First-principles data

SiAs₂O₇ (P2₁/c, No. 14) by DFT (PBE) => mean electron mass 0.45 electron masses
hcp Ag (P63/mmc), (0001) surface, 14.4 Å film by EAM (force field) => surface energy 0.62 J/m² [experiment: Ag (Fm-3m): mean surface energy 1.14 J/m² (crystal-vapour)]
Ta3Nb2C5 (C2/m), Hf substituting for Ta (site 2 of 2), 16.7% Hf by r2SCAN meta-GGA => lattice constant a 10.03 Å, lattice constant b 4.487 Å, lattice constant c 7.094 Å, mean distance from the doped site to its 6 nearest neighbours 2.264 Å, change in volume per atom 0.943 %
TiCrC2 (R-3m), neutral Ti-on-Cr antisite, 28-atom cell by WC => density of states within about 0.4 eV of the Fermi level 0.519 states/eV per atom
YScFe4 (F-43m), neutral Y vacancy, 24-atom cell by DFT-LDA => density of states within about 0.4 eV of the Fermi level 1.068 states/eV per atom, spin polarisation near the Fermi level -17.65 %, net spin moment of the cell 22.23 μB, largest spin moment on one atom 1.722 μB
ordered Sn₀.₅Ge₀.₅Se₂ (P2/m, No. 10), Sb-on-Se substitution (next to 2 Ge and 1 Sn), substitution level 1/16 by r2SCAN meta-GGA => density of states within about 0.4 eV of the Fermi level 0.290 states/eV per atom
ordered Ta₀.₂₅Nb₀.₇₅Ru (Cmmm, No. 65) by PET-MAD-S 1.6 (machine-learned potential) => shear modulus (Hill average) 65.28 GPa, Young's modulus (Hill average) 177.1 GPa
Hf4ZrN5 (Immm), (010) surface, 6.8 Å film by DFT (PBEsol) (remark: doubtful) => density of states within about 0.2 eV of the Fermi level 0.383 states/eV per atom
Cu3Sn (P63/mmc), (10-10) surface, 9.7 Å film by SevenNet-0 (machine-learned potential) => surface energy 0.70 J/m²
CSi3 (P-4m2), Al substituting for Si (next to 2 C), 1 in 24 by DFT (PBEsol) => density of states within about 0.4 eV of the Fermi level 0.163 states/eV per atom
BeZn₅O₆ (P31m, No. 157) by DFT (PBE) (remark: doubtful) => static permittivity 10.0
Pd₂CoCuIn₈ (P422, No. 89) by DFT (PBEsol) => energy of formation -0.21 eV per atom